Simulation summary

ferroelectric Pca2_1 Hf0.5Zr0.5O2(111) film sandwiched between Ru(0001) electrodes under short-circuit conditions, 6 cation planes thick, ordered alloy, hcp Ru strained to fit the film, abrupt single-domain model, polarization counted from cubic fluorite, with 1/2 O added for each outermost cation at its top interface, polarized away from the top interface, at the interface that the polarization points away from by r2SCAN+rVV10 (remark: not checked against measurements) => Zr(film)–Ru(electrode) contacts per unit interface area 13.3 per nm², minimum Zr(film)–Ru(electrode) interatomic distance d_min 3.42 Å, ⟨d⟩ of Zr(film)–Ru(electrode) contacts 3.65 Å